At the DFT-HSE06 level, W_{Hf}-C_{O} in HZO (HfZrO4) (No. 7) (polar orthorhombic phase, Hf and Zr in alternate (001) planes, charge -1, spin 1/2, on the O site with 1 Hf and 2 Zr at a mean 2.11 Å, about C1 symmetry, nucleus: Zr with 7 O at 2.04 to 2.24 Å, 3.41 Å from the atom with the most spin) (remark: not checked against measurements) shows a C_Q(⁹¹Zr) of -19.2 MHz and a η_Q of 0.55.
At the DFT-HSE06 level, Nb_{Zr}-N_{O} in monoclinic zirconia (charge +1, spin 1/2, on the O site with 3 Zr at a mean 2.09 Å, about C1 symmetry, nucleus: Zr with 6 O at 2.06 to 2.25 Å and 1 N at 2.19 Å, 2.19 Å from the atom with the most spin) (remark: not checked against measurements; this charge is never the stable one) shows a C_Q(⁹¹Zr) of -25.4 MHz and a η_Q of 0.33.